Calculated properties

DFT-LDA gives GaN with 4.17% cation-site Lu doping in the layered-hexagonal (h-BN-type) phase, layers held planar (unstressed, disorder represented by a single Ga46Lu2N48 quasirandom cell) (remark: not checked against measurements) an energy relative to the wurtzite-type (B4) structure of 448.7 meV per formula unit. r²SCAN+rVV10 predicts that zincblende Al0.75Sc0.25N with 6.25% Si and 2.08% charge-compensating vacancies on the cation sublattice (unstressed, disorder represented by a single Al32Sc12Si3N48 quasirandom cell) (remark: not checked against measurements) has an energy relative to the wurtzite-type (B4) structure of 91.6 meV per formula unit. HSE06 on r²SCAN+rVV10 geometries predicts that Ga0.75Sc0.25N with 16.7% cation-site La doping in the layered-hexagonal (h-BN-type) phase, layers held planar (unstressed, disorder represented by a single Ga28Sc12La8N48 quasirandom cell) (remark: not checked against measurements) has an energy relative to the wurtzite-type (B4) structure of 218.9 meV per formula unit. DFT-LDA gives zinc blende AlN with Y on 25% of the cation sites (stress-free, one quasi-random Al36Y12N48 cell) (remark: not checked against measurements) an energy relative to the wurtzite-type (B4) structure of 112.8 meV per formula unit.